Relaxed structures from a DFT study of interstitial O near the interface of monoclinic HfO2(001) on amorphous SiO2

They can include metastable forms and reference structures, such as a clean host or a free molecule. Learned potentials proposed many of the starting structures, and made any amorphous part.

A periodic cell (Hf100O357Si78, charge +1, net moment 1 μB), relaxed in HSE06:
535
Lattice="11.5873 11.5557 0 -11.3424 11.5557 0 0 0 26.6217" pbc="T T T"
O 0.691 15.658 0.04
O -0.946 1.839 0.115
O 0.559 4.086 0.069
O 2.878 8.661 0.105
O 7.961 8.798 0.059
O -3.506 8.853 0.116
O 3.446 11.348 0.078
O -7.948 11.368 0.142
O -0.841 13.418 0.131
O 3.018 20.231 0.083
O 1.173 6.758 0.235
O -4.751 16.117 0.204
O 1.345 18.328 0.228
O 6.289 15.728 0.322
O -1.564 16.997 0.383
O -1.813 5.298 0.518
O 0.59 9.325 0.507
O 2.925 13.879 0.515
O 0.741 20.897 0.549
O 7.583 11.801 0.64
O -3.883 11.853 0.627
O -8.544 13.863 0.582
O -5.967 7.053 0.689
Hf -5.749 11.391 0.702
Hf 5.688 11.411 0.683
O 5.398 7.013 0.785
Hf 3.719 18.365 0.897
Hf 3.488 6.798 1.01
Hf -1.453 9.01 0.977
Hf -1.326 20.597 0.981
Hf 0.926 13.8 1.224
Hf 0.78 2.234 1.251
Hf -3.694 4.494 1.254
Hf -2.189 12.309 1.418
Hf 9.248 12.354 1.409
Hf 4.851 14.768 1.388
Hf 2.412 10.122 1.546
Hf -3.045 16.076 1.454
Hf 0.12 5.588 1.589
Hf 6.805 7.982 1.631
Hf -9.051 10.094 1.577
Hf -6.706 14.694 1.573
Hf 0.303 17.168 1.552
Hf -4.626 7.996 1.679
O 3.65 4.889 1.792
O -10.129 11.878 1.801
O 1.325 11.885 1.774
O 8.442 14.246 1.815
O 3.744 16.503 1.765
O -5.6 9.744 1.897
O 5.863 9.725 1.88
O -2.968 14.186 1.903
O -0.831 7.355 2.016
O -0.715 18.907 2.011
O -1.324 10.674 2.415
O 10.134 10.697 2.399
O -5.914 12.949 2.435
O 5.596 13.026 2.367
O -3.712 6.174 2.462
O 0.999 15.357 2.549
O -3.6 17.764 2.458
O 0.909 3.787 2.562
O 3.28 8.375 2.574
O 3.397 19.885 2.566
O -2.845 8.665 2.729
O 8.613 8.676 2.71
O -0.507 13.285 2.739
O -5.04 15.531 2.731
O -0.639 1.747 2.75
O 1.707 6.277 2.808
O -7.624 10.923 2.836
O 3.876 10.973 2.766
O 6.432 15.581 2.832
O 1.743 17.809 2.875
O -1.284 16.517 2.95
O -1.137 5.117 3.234
O 3.647 14.414 3.207
O 1.255 9.747 3.267
O -3.219 12.075 3.288
O 8.274 12.122 3.287
O -7.84 14.375 3.255
O 1.362 21.283 3.28
O -5.596 7.561 3.462
O 5.885 7.576 3.474
Hf 2.581 4.632 3.738
Hf -1.969 6.968 3.723
Hf 4.845 9.348 3.74
Hf -11.131 11.55 3.668
Hf 0.343 11.554 3.661
Hf -4.205 13.817 3.697
Hf 7.265 13.85 3.692
Hf 2.746 16.179 3.706
Hf -1.883 18.548 3.697
Hf -6.629 9.324 3.766
Hf 4.096 12.618 4.025
Hf 1.768 7.95 4.136
Hf -2.799 10.286 4.121
Hf 8.658 10.308 4.098
Hf -7.381 12.549 4.097
Hf -0.498 14.883 4.146
Hf -5.049 17.233 4.142
Hf 1.882 19.48 4.142
Hf -0.618 3.351 4.175
Hf -5.148 5.684 4.184
O -9.414 12.323 4.441
O 2.062 12.345 4.409
O -2.612 3.042 4.514
O 4.313 5.365 4.474
O -4.814 10.001 4.482
O 6.654 10.033 4.454
O -2.495 14.553 4.527
O 4.447 16.931 4.495
O -0.233 7.558 4.57
O -0.134 19.05 4.571
O 10.539 10.543 5.046
O 5.983 12.874 5.033
O 1.3 3.631 5.119
O -3.248 5.931 5.121
O -0.915 10.565 5.055
O -5.482 12.859 5.067
O 1.413 15.194 5.09
O -3.142 17.478 5.079
O -7.83 8.25 5.165
O 3.644 8.248 5.154
O -0.318 1.462 5.344
O 4.378 10.722 5.339
O -0.193 13.045 5.328
O -2.399 19.931 5.35
O 2.065 6.066 5.406
O -2.503 8.382 5.381
O -7.084 10.715 5.369
O -4.746 15.328 5.352
O 6.728 15.335 5.391
O 2.2 17.627 5.426
O 1.365 8.975 5.916
O -3.185 11.296 5.934
O 8.277 11.293 5.925
O -7.756 13.591 5.922
O 3.717 13.618 5.887
O -0.862 16.013 5.864
O 1.471 20.514 5.919
O -0.97 4.383 5.966
O -5.509 6.605 6.045
O 5.95 6.577 6.021
Hf 1.581 1.73 6.308
Hf -5.178 10.95 6.319
Hf 6.277 10.961 6.296
Hf 1.722 13.296 6.284
Hf -2.871 15.613 6.33
Hf -0.503 20.164 6.342
Hf -2.987 4.053 6.36
Hf 3.929 6.354 6.378
Hf -0.608 8.619 6.354
Hf 4.054 17.906 6.389
Hf 3.111 9.656 6.745
Hf -1.438 11.979 6.719
Hf 10.02 11.967 6.722
Hf -6.025 14.303 6.729
Hf 5.441 14.306 6.723
Hf 0.767 5.062 6.81
Hf -3.764 7.344 6.805
Hf -8.37 9.644 6.762
Hf 0.887 16.622 6.779
Hf -3.659 18.898 6.778
O 2.141 11.447 7.036
O 4.363 4.529 7.138
O -4.743 9.118 7.119
O 6.707 9.117 7.089
O -9.332 11.435 7.051
O -2.355 13.81 7.139
O 9.091 13.786 7.136
O -0.145 6.856 7.243
O 4.501 16.091 7.153
O -0.019 18.415 7.244
O -0.588 10.278 7.645
O -0.47 21.821 7.644
O 1.645 3.348 7.723
O -5.135 12.599 7.67
O 6.327 12.601 7.657
O 1.766 14.912 7.699
O -2.781 17.209 7.745
O -2.894 5.65 7.776
O -7.468 7.951 7.773
O 4 7.952 7.758
O -6.682 10.508 7.941
O 4.784 10.514 7.926
O 0.228 12.84 7.94
O 0.101 1.28 7.955
O 2.448 5.911 8.036
O -2.108 8.188 8.037
O -4.33 15.176 7.974
O 7.143 15.173 7.998
O 2.567 17.461 8.041
O -1.997 19.74 8.016
O 2.01 9.299 8.502
O -2.517 11.639 8.515
O 8.947 11.631 8.52
O -7.061 13.985 8.542
O 4.391 13.979 8.528
O 2.123 20.846 8.511
O -0.311 4.705 8.625
O -0.217 16.244 8.578
O -4.801 7.027 8.682
O 6.657 7.028 8.659
Hf 5.665 8.803 8.938
Hf -10.379 11.105 8.886
Hf 1.09 11.11 8.875
Hf -3.434 13.427 8.903
Hf 8.034 13.422 8.91
Hf 3.321 4.203 8.98
Hf -5.798 8.8 8.954
Hf 3.446 15.759 8.977
Hf -1.236 6.512 9.081
Hf -1.115 18.062 9.06
Hf -6.644 12.147 9.296
Hf 4.822 12.15 9.288
Hf 0.156 2.889 9.388
Hf -4.368 5.2 9.449
Hf -2.089 9.83 9.365
Hf 9.376 9.819 9.361
Hf 0.275 14.447 9.369
Hf -4.25 16.759 9.43
Hf 2.488 7.552 9.458
Hf 2.611 19.098 9.464
O -4.075 9.536 9.732
O 7.388 9.532 9.72
O -8.641 11.81 9.669
O 2.828 11.809 9.662
O -1.83 2.435 9.873
O 0.528 7.097 9.927
O -1.707 13.982 9.871
O -6.251 16.446 9.857
O 5.215 16.438 9.868
O 0.647 18.634 9.927
O -0.208 10.135 10.199
O -0.088 21.682 10.204
O 2.02 3.178 10.311
O -4.756 12.397 10.258
O 6.707 12.397 10.254
O 2.137 14.737 10.296
O -2.502 5.376 10.404
O -7.039 7.733 10.393
O 4.426 7.736 10.382
O -2.384 16.926 10.375
O -6.327 10.225 10.52
O 5.137 10.227 10.508
O 0.587 12.548 10.542
O -4.009 14.845 10.521
O 7.461 14.843 10.537
O 0.462 0.987 10.552
O 2.833 5.599 10.636
O 2.958 17.156 10.637
O -1.77 7.916 10.727
O -1.652 19.47 10.712
O 2.112 8.828 11.104
O -2.495 10.949 11.136
O 8.969 10.944 11.134
O -7.028 13.173 11.07
O 4.437 13.181 11.059
O 2.233 20.379 11.107
O -0.095 15.435 11.233
O -0.213 3.862 11.26
O -4.752 6.112 11.514
Hf -9.026 12.763 11.536
Hf 2.441 12.764 11.525
O -4.628 17.67 11.5
Hf -2.249 3.62 11.598
Hf 4.708 5.919 11.627
Hf -4.403 10.457 11.61
Hf 7.059 10.457 11.601
Hf -2.129 15.177 11.579
Hf 4.831 17.472 11.636
Hf 0.115 8.246 11.716
Hf 0.236 19.798 11.709
Hf -0.709 11.533 11.831
Hf 10.753 11.525 11.839
Hf -5.216 13.752 11.796
Hf 6.248 13.752 11.799
Hf -7.612 9.46 11.906
Hf 3.855 9.464 11.898
Hf 1.553 4.59 12.041
Hf 1.673 16.146 12.027
O -8.446 11.133 12.341
O 3.021 11.137 12.335
Hf -3.058 7.026 12.39
O -3.945 8.754 12.371
O 7.515 8.754 12.364
Hf -2.937 18.584 12.381
O -6.335 15.413 12.485
O 5.131 15.411 12.494
O 1.462 6.869 12.577
O 1.584 18.422 12.578
O -0.452 9.835 12.705
O -0.33 21.381 12.708
O -1.708 13.208 12.791
O 9.755 13.2 12.797
O 2.662 14.446 12.839
O 2.542 2.889 12.851
O -4.137 12.227 12.879
O 7.325 12.223 12.876
O -7.459 7.694 12.996
O 4.009 7.697 12.986
O -3.729 14.625 13.032
O 7.735 14.621 13.044
O -2.118 4.938 13.094
O -6.01 10.51 13.09
O 5.455 10.508 13.08
O 0.814 12.206 13.146
O -2.002 16.5 13.071
O -0.986 7.066 13.172
O -10.651 12.203 13.153
O -0.863 18.619 13.156
O 3.285 5.385 13.271
O 3.403 16.936 13.274
Si -7.344 14.665 13.546
Si 4.113 14.662 13.544
Si 2.72 6.879 13.589
O -6.56 13.158 13.597
O 4.897 13.153 13.592
Si -3.094 13.262 13.644
Si 8.368 13.254 13.648
O 0.582 16.321 13.636
Si 2.838 18.43 13.594
O 0.467 4.776 13.655
Si -0.882 5.581 13.942
Si -0.763 17.133 13.92
Si -6.307 11.612 14.239
Si 5.154 11.608 14.233
O 1.606 9.824 14.261
O 1.729 21.38 14.269
O -3.41 6.923 14.359
O -3.268 18.48 14.354
Si -10.637 11.282 14.472
Si 0.827 11.281 14.464
O 2.316 7.412 15.062
O -0.677 11.014 15.057
O 3.922 11.049 15.069
O 10.787 11.015 15.058
O -7.542 11.062 15.077
O -7.439 15.076 15.058
O 4.009 15.06 15.059
O 2.431 18.963 15.066
O -3.143 13.243 15.265
O 8.32 13.231 15.269
O -5.204 11.816 15.387
O 6.255 11.813 15.381
O -1.053 5.395 15.541
Si 1.62 8.802 15.532
O -2.491 9.089 15.548
O 8.972 9.095 15.548
O -0.931 16.94 15.517
Si 1.742 20.356 15.538
O -9.83 11.964 15.72
O 1.637 11.967 15.709
Si -3.256 7.659 15.767
Si -3.113 19.209 15.766
O 0.075 8.639 15.944
Si -1.108 9.76 16.004
O 0.197 20.198 15.954
Si -0.987 21.319 16.007
Si 7.01 12.945 16.234
Si -4.448 12.951 16.236
Si -8.564 11.131 16.308
Si 2.9 11.13 16.299
O -4.712 7.897 16.4
O 6.77 7.856 16.401
O -5.335 14.307 16.438
O 6.124 14.302 16.43
Si -6.729 15.149 16.493
Si 4.73 15.144 16.488
O -9.006 9.602 16.68
O 2.451 9.605 16.678
O 4.775 5.17 16.781
O 4.892 16.723 16.763
O -2.485 6.862 16.976
O -2.314 18.43 16.97
Si -1.238 5.847 17.079
Si -1.082 17.393 17.056
O -1.231 10.301 17.502
O 10.233 10.306 17.505
O -7.802 14.532 17.516
O 3.664 14.533 17.522
O 0.091 6.603 17.601
O 4.564 7.726 17.621
O -7.929 11.886 17.571
O 3.54 11.887 17.558
O 0.274 18.115 17.562
O -6.891 7.714 17.661
O -4.13 12.338 17.694
O 7.324 12.334 17.694
Si -5.384 8.327 17.786
Si 6.079 8.314 17.767
Si 4.162 6.176 17.9
O -5.155 9.912 17.903
O 6.333 9.896 17.869
Si 4.323 17.709 17.922
O 2.577 6.035 18.042
O 2.745 17.555 18.119
O -1.453 4.664 18.208
O -1.308 16.204 18.173
Si -8.257 13.258 18.376
Si 3.211 13.252 18.373
O 1.511 1.724 18.695
Si -4.423 11.096 18.724
Si 7.039 11.08 18.711
O 1.638 13.268 18.698
Si 1.182 6.38 18.76
Si 1.322 17.92 18.767
Si -1.391 10.582 19.068
Si 10.071 10.586 19.07
O -4.796 7.682 19.166
O 6.634 7.671 19.16
O 5.104 17.211 19.244
O 4.874 5.701 19.268
O -2.985 10.699 19.372
O 8.476 10.698 19.371
O -0.583 11.924 19.429
O 10.877 11.931 19.427
Si -0.629 15.918 19.647
O 1.448 19.266 19.631
Si -0.746 4.373 19.67
O 0.668 5.163 19.691
O 1.334 7.705 19.653
O -7.356 13.299 19.697
O 4.112 13.283 19.693
O 0.773 16.726 19.705
Si 0.391 1.471 19.839
Si 0.519 13.019 19.843
O -0.707 9.386 19.924
O -5.487 11.425 19.889
O 5.956 11.381 19.867
O -0.584 20.95 19.93
O -0.448 2.83 19.989
Si -5.312 6.423 20.034
Si 6.097 6.418 20.025
O -0.318 14.38 19.985
O -4.038 16.935 20.231
O -4.077 5.438 20.306
Si 0.733 8.917 20.505
O -9.629 10.122 20.452
O 1.833 10.116 20.464
Si 0.86 20.475 20.496
Si 4.956 12.34 20.684
Si -6.511 12.366 20.698
O -1.654 4.874 20.914
O -1.584 16.415 20.853
O -10.151 12.557 21.19
O 1.314 12.55 21.197
Si -3.122 5.012 21.535
O -5.985 6.82 21.464
O 5.484 6.827 21.477
O 5.978 13.268 21.508
Si -3.052 16.582 21.46
Si -9.255 11.244 21.572
Si 2.211 11.237 21.584
O 3.814 11.549 21.556
O -7.654 11.559 21.554
O -5.518 13.299 21.55
O 5.384 15.746 21.998
O -6.138 15.771 22.045
O 0.546 8.491 22.062
O 7.903 15.146 22.14
O -3.605 15.195 22.147
O 0.693 20.042 22.054
Si 6.406 14.546 22.369
Si -5.094 14.584 22.402
O -3.074 17.848 22.497
Si 5.067 5.734 22.593
Si 5.182 17.257 22.552
O -3.16 6.198 22.665
O -9.736 10.627 23.015
O 1.733 10.613 23.026
O 3.686 17.361 23.091
O 3.589 5.898 23.165
Si 0.761 9.344 23.415
Si 0.886 20.909 23.401
O -5.449 5.866 23.845
O -5.255 17.441 23.842
Si -3.884 18.274 23.845
O 6.229 14.004 23.897
O -5.257 14.062 23.938
O -0.556 21.386 23.933
Si -4.046 6.617 23.97
O -0.662 9.835 23.981
O 7.107 8.262 24.149
O -4.313 8.179 24.255
O 10.301 12.265 24.343
O 1.926 16.069 24.349
O -0.188 2.99 24.431
O 1.771 4.645 24.385
O -1.204 12.276 24.356
O -0.179 14.593 24.439
O -3.165 10.425 24.508
O 8.3 10.459 24.507
Si 3.391 16.69 24.541
Si 3.25 5.223 24.6
O 1.347 8.41 24.599
O 3.678 13.017 24.589
O 1.481 20.008 24.602
O -7.715 13.049 24.702
O -0.421 17.175 24.688
O -0.697 5.509 24.769
Si -1.641 10.783 24.818
Si 9.834 10.779 24.802
Si 4.982 13.982 24.9
O 4.365 15.459 24.946
Si -6.466 14.08 24.983
O -7.109 15.546 25.008
Si 0.518 15.921 25.044
Si 0.38 4.359 25.078
O -2.989 17.777 25.083
Si -0.335 1.622 25.221
Si -0.262 13.212 25.222
O -3.282 6.021 25.273
Si -4.167 9.419 25.296
Si 7.289 9.437 25.263
Si -1.498 17.911 25.628
O -5.495 10.208 25.727
O 5.963 10.206 25.723
O -10.169 12.652 25.701
O 1.258 12.707 25.676
O 3.553 17.759 25.683
Si -1.754 6.209 25.764
O 3.41 6.262 25.76
O -1.311 7.717 26.014
Si -8.548 12.68 26.036
Si 2.9 12.685 25.971
O -1.037 19.396 25.96
Si 1.386 8.229 26.194
O -3.823 15.456 26.176
Si 1.505 19.811 26.197
O -1.489 10.78 26.441
O 9.991 10.774 26.423
O 5.362 13.386 26.378
O -6.018 13.613 26.494
